Calculated properties

With GGA-PBEsol, we obtain for Al_i in cubic diamond (C) (defect charge of -1) (remark: from a small supercell, whose images affect the defect strongly) an Al–C distance (4th nearest C atom) of 1.88 angstrom, a spring constant along the line from aluminum to the 4th closest carbon atom of 14.3 eV/Å², an Al–C distance (5th nearest C atom) of 1.90 angstrom and a spring constant along the line from aluminum to the 5th closest carbon atom of 13.8 eV/Å². Calculations on Al_C in 3C-SiC in F-43m, cubic (q = +3, 2 unpaired spins, Al relaxed into an interstitial-vacancy-like geometry) with GGA-PBEsol (remark: its small supercell probably lowers the symmetry; from a small supercell, whose images affect the defect strongly) yield an Al–C distance for the 3 nearest C atoms among the neighbors of Al and of its initial site of 2.07 angstrom, an Al–C stretching force constant for the 3 nearest C atoms among the neighbors of Al and of its initial site of 4.7 eV/Å², an Al–Si distance for the 3 nearest Si atoms among the neighbors of Al and of its initial site of 2.28 angstrom, an Al–Si stretching force constant for the 3 nearest Si atoms among the neighbors of Al and of its initial site of 10.4 eV/Å², an Al–Si distance (4th nearest Si among the neighbors of Al and of its original site) of 3.45 angstrom and a k_stretch(Al–Si) for the 4th closest Si to Al among those adjacent to it or to its initial site of 0.2 eV/Å².